Simulation summary

formula & case & functional & remark & result \\
\hline
CH₂CHCHCH₂O(a) → CH₂CHCCH₂O(a) + H(a) on the Ru(101̄5) facet & - & RPBE//rev-vdW-DF2 & - & reaction barrier measured from the adsorbed reactant 1.23 eV \\
decomposition of adsorbed cyclo[CH(O)CHCH₂CH₂CHCH] to adsorbed 1,3-cyclohexadiene and adsorbed O on Ir(211) & chd: 1,3-cyclohexadiene & rev-vdW-DF2 & this method missed its lab check & reaction barrier measured from the adsorbed reactant 0.92 eV \\
surface decomposition of SiHI₂* to SiI₂* + H* on the Si termination of NbSi₂(101̄2) & - & rev-vdW-DF2 & this method missed its lab check & reaction barrier measured from the adsorbed reactant 0.21 eV \\
surface decomposition of CH₂CHCCH* to CH₂CHCC* + H* on the Al termination of Al₃Ta(110) & - & rev-vdW-DF2 & this method missed its lab check & reaction barrier measured from the adsorbed reactant 1.22 eV; TS energy vs. gas-phase reactant -0.93 eV \\
SiCl₂(a) → SiCl(a) + Cl(a) on the Mo(111) facet & - & RPBE//rev-vdW-DF2 & further bonds break past the saddle & reaction barrier measured from the adsorbed reactant 0.09 eV; TS energy vs. gas-phase reactant -2.53 eV \\
surface reaction PtCl(CO)* → Pt(CO)* + Cl* on the Si-terminated PtSi(011) surface (axes b < a < c) & - & RPBE//rev-vdW-DF2 & - & reaction barrier measured from the adsorbed reactant 0.05 eV \\
O₂* ⟶ 2 O* on RuAl(100) with Al termination & - & rev-vdW-DF2 & this method missed its lab check; it probably has a faster way to split; the saddle is mainly another motion than the bond's breaking & reaction barrier measured from the adsorbed reactant 0.05 eV; TS energy vs. gas-phase reactant -3.38 eV \\
surface reaction Al(CH₃)Cl₂_ads → Al(CH₃)Cl_ads + Cl_ads on IrAl(110), Al/Ir termination & - & rev-vdW-DF2 & this method missed its lab check & reaction barrier measured from the adsorbed reactant 0.24 eV; TS energy vs. gas-phase reactant -1.70 eV \\
the reaction Mo(NH2)Cl4* → Mo(NH2)Cl3* + Cl* on Mo/N-terminated β-Mo2N(001) & - & optB88-vdW//rev-vdW-DF2 & the same calculation in rev-vdW-DF2 missed its lab check & reaction barrier measured from the adsorbed reactant 0.24 eV \\
surface decomposition of CH₂CC* to CHCC* + H* on the Si termination of TaSi₂(101̄2) & - & RPBE//rev-vdW-DF2 & - & reaction barrier measured from the adsorbed reactant 0.74 eV \\
CHCHC(a) → CCHC(a) + H(a) on the Rh(211) facet & - & rev-vdW-DF2 & this method missed its lab check & reaction barrier measured from the adsorbed reactant 0.97 eV \\
dissociation of SiCl* into Cl* and Si* on Si-terminated C54 TiSi₂(111) & - & rev-vdW-DF2 & this method missed its lab check & reaction barrier measured from the adsorbed reactant 0.44 eV \\
CH₂C(OH)CHCO(a) → CH₂C(O)CHCO(a) + H(a) on the Ni(111) facet & - & RPBE//rev-vdW-DF2 & - & reaction barrier measured from the adsorbed reactant 0.78 eV; TS energy vs. gas-phase reactant 0.04 eV \\
reaction cyclo[CCCHCHCHCH]* → CCHCHCHCHC* on Ru/Si-terminated CsCl-type RuSi(110) & - & r2SCAN+rVV10//rev-vdW-DF2 & the same calculation in rev-vdW-DF2 missed its lab check & reaction barrier measured from the adsorbed reactant 1.11 eV \\
reaction cyclo[CH2CH2CH2CH2CH2]* → cyclo[CH2CH2CH2CH2CH]* + H* on N-terminated ε-TaN(10-11) & - & rev-vdW-DF2 & this method missed its lab check & reaction barrier measured from the adsorbed reactant 0.31 eV; TS energy vs. gas-phase reactant -0.47 eV \\
elementary step CH₃CH(C)CH₃* → CH₃C(C)CH₃* + H* on the Al-terminated (110) surface of γ-TiAl & - & rev-vdW-DF2 & this method missed its lab check & reaction barrier measured from the adsorbed reactant 0.87 eV \\
reaction H2* → 2 H* on Si-terminated tetragonal MoSi2(112) precovered with 3.2 CH per nm² & 1.24 nm² cell & r2SCAN+rVV10//rev-vdW-DF2 & the same calculation in rev-vdW-DF2 missed its lab check on clean surfaces' barriers; the surface itself rearranges & reaction barrier measured from the adsorbed reactant 0.56 eV; reverse activation energy relative to the separately adsorbed products 2.05 eV; TS energy vs. gas-phase reactant 0.48 eV \\
decomposition of the HF adsorbate to F and H adatoms on mixed Al/Co-terminated CoAl(110) & - & optB88-vdW//rev-vdW-DF2 & the same calculation in rev-vdW-DF2 missed its lab check & reaction barrier measured from the adsorbed reactant 0.15 eV; TS energy vs. gas-phase reactant -0.12 eV \\
reaction Ti(CH2)* → Ti* + CH2* on Si-terminated TiSi(210) (axes b < c < a) & - & optB88-vdW//rev-vdW-DF2 & the same calculation in rev-vdW-DF2 missed its lab check & reaction barrier measured from the adsorbed reactant 0.56 eV \\
CH₂CH* → CH₂* + CH* on Al/Ni-terminated NiAl(110) & - & r2SCAN+rVV10//rev-vdW-DF2 & the same calculation in rev-vdW-DF2 missed its lab check & reaction barrier measured from the adsorbed reactant 1.18 eV \\
dissociation of SiHN(C(CH₃)(NCH(CH₃)₂))(CH(CH₃)₂)* into iPr-amd* and SiH* on the Cu(111) surface & iPr-amd: N,N'-diisopropylacetamidinate & RPBE//rev-vdW-DF2 & - & reaction barrier measured from the adsorbed reactant 1.02 eV \\
reaction CH2C* → CHC* + H* on Si-terminated ZrSi2(021) (axes c < a < b) & - & rev-vdW-DF2 & this method missed its lab check & reaction barrier measured from the adsorbed reactant 0.96 eV \\
the reaction SiFI2* → SiFI* + I* on Si-terminated tetragonal WSi2(112) & - & r2SCAN+rVV10//rev-vdW-DF2 & the same calculation in rev-vdW-DF2 missed its lab check; the surface itself rearranges & reaction barrier measured from the adsorbed reactant 0.02 eV \\
the reaction AlH(CH3)Cl* → Al(CH3)Cl* + H* on Al/Rh-terminated RhAl(110) & - & optB88-vdW//rev-vdW-DF2 & the same calculation in rev-vdW-DF2 missed its lab check & reaction barrier measured from the adsorbed reactant 0.05 eV; TS energy vs. gas-phase reactant -2.52 eV \\